Simulation summary

* a free-standing (-111) film of 8 cation layers cut from monoclinic (P21/c) HfO2, with 4 × (O replaced by 2 F) on each face per 44 Å² cell: r²SCAN+rVV10 (remark: not checked against measurements) surface energy γ (mean of both faces, relative to the crystal and free HF and H2O at 0 K) -1.02 J m⁻², energy above the monoclinic bulk (space group P21/c), with HF and H₂O referenced to the free molecules at 0 K -174.0 meV per cation, E(products) − E(reactants) per O replaced by 2 F when the clean slab reacts with HF and liberates H₂O -1.718 eV, magnitude of the vacuum-level offset between the two faces 0.00 eV, Δ(E_vac − E_VBM) relative to the bare film (bulk VBM, mean of the two faces) 2.69 eV
* unsupported (100) nanosheet comprising 6 cationic layers of antipolar Pbca-ZrO₂, Miller indices referred to a 10.1 × 5.3 × 5.1 Å cell, under -1.5% biaxial strain, clean surfaces: r²SCAN on r²SCAN+rVV10 geometries (remark: not checked against measurements) surface energy γ (mean of both faces, relative to the equally strained crystal) 1.95 J m⁻², energy above the unstrained bulk P21/c phase 592.9 meV per cation, energy of the corresponding bulk at the same strain with respect to unstrained monoclinic (P21/c) bulk 65.5 meV per cation, magnitude of the vacuum-level offset between the two faces 0.00 eV
* free-standing Hf₀.₅Zr₀.₅O₂ slab (parent phase: tetragonal P42/nmc, orientation: (101), cation layers: 5), indices defined for lattice constants 3.6, 3.6, 5.2 Å, hafnium and zirconium occupying alternate planes, double-sided adsorption with 3 HCl per side in a 45 Å² cell: r²SCAN+rVV10 (remark: not checked against measurements; it may have no barrier to the lower form; only metastable) surface energy γ (mean of both faces, relative to the crystal and free HCl at 0 K) -0.07 J m⁻², energy above the monoclinic bulk (space group P21/c), with HCl referenced to the free molecule at 0 K 73.9 meV per cation, total-energy change on adsorption per HCl added to the pristine slab (negative if stabilizing) -1.484 eV, excess energy over the most stable geometry identified for the same slab 23 meV per cation